a mean-field microkinetic model on r2SCAN+rVV10//rev-vdW-DF2 (worse than guessing on published processes) run on thermal ALD of Ir on Ir(111) from Ir(acac)3, then H2O2, doses: 10 Pa for 2 s then 100 Pa for 10 s, with 5 s purges, acac: acetylacetonate (remark: this model missed its lab check; the model has no sink for the precursor's carbon, so any that stays limits growth; self-limited growth) finished: net Ir growth per cycle at 200 °C = 0.96 atoms/nm², net Ir growth per cycle at 300 °C = 0.98 atoms/nm², net Ir growth per cycle at 400 °C = 0.90 atoms/nm²